DFT results

surface dissociation step CH3CC* + * → CH2CC* + H* on Al/Co-terminated CoAl(110) / rev-vdW-DF2 / breaking C-H bond distance at the TS: 1.59 Å / imaginary frequency of the transition state (magnitude, rigid slab): 997 cm^-1 / Q_ads^TS (Bader, net): -1.16 e / change in forward activation energy on including zero-point energy: -0.18 eV
bond scission in a free W(PF3) molecule yielding W and PF3 / ωB97M-V//ωB97X-D3(BJ) (remark: not checked against measurements; includes a large, rough spin-orbit shift; a ground state's spin is unsure) / dissociation energy at 0 K: 0.79 eV
gas-phase reaction Y(MeCp)3 → Y(MeCp)2 + MeCp / CCSD(T)//PBE0-D3(BJ) (remark: not checked against measurements; the program warned about an electronic state) / bond dissociation enthalpy, ΔH_298: 397.0 kJ/mol
α-cristobalite SiO2(101) with 4.9 single silanols per nm², reaction O-Hf(NEt2)3* → O-HfH(NEt2)2* + EtN=CHMe (β-hydride elimination; following O-H* + Hf(NEt2)4 → O-Hf(NEt2)3* + HNEt2; the grafted Hf is bonded to one O and one OH of the surface), 1.63 nm² cell / r2SCAN+rVV10 (remark: not checked against measurements) / reaction energy including product desorption, at the best site found: 2.16 eV
amorphous indium gallium oxide with an atomic In:Ga ratio of 1:5, O atom (bonded to 3 Ga; 3.14 Å from the defect) at interstitial H (charge +1; as a hydroxyl; nearest metals Ga at 2.5 Å, Ga at 2.5 Å, Ga at 2.7 Å, Ga at 2.8 Å and Ga at 3.1 Å) / LAK on r2SCAN geometries (remark: such values missed their lab check; a learned potential made the glass) / ¹⁷O quadrupolar coupling constant C_Q: 3.23 MHz
layered hexagonal Al0.75Sc0.25N (layers constrained to be planar) co-doped with 2.08% Zn on the cation sublattice and 2.08% O on the anion sublattice, stress-free, one quasi-random Al35Sc12ZnN47O cell / DFT (LDA) (remark: not checked against measurements) / ΔE vs. wurtzite (B4): 77.0 meV per formula unit
tetragonal (P42/nmc) ZrO2 with La on 3.12% of the cation sites, Al on 3.12% of the cation sites and compensating vacancies on 1.56% of the O sites, stress-free, one quasi-random Zr30LaAlO63 cell / DFT (LDA) (remark: the same calculation in r2SCAN+rVV10 missed its lab check) / orientationally averaged static dielectric constant, clamped cell: 34.7 / smallest eigenvalue of the static εr tensor at zero strain change: 29.5 / middle eigenvalue of the static dielectric tensor at fixed strain: 31.9 / largest principal static dielectric constant at fixed strain: 42.6
cyclo[CCCH2CH2CH(O)CCHCH2] adsorbed on Ir(211) / optB88-vdW//rev-vdW-DF2 (remark: the same calculation in rev-vdW-DF2 missed its lab check) / formation energy referenced to gas-phase H2O, CH4 and H2: 6.99 eV